{"compound": "Al3Cu2RhSc2Zr", "space_group": "Amm2", "method": "r2SCAN meta-GGA", "avg. distance from Sc to its 15 NNs [Å]": 3.109}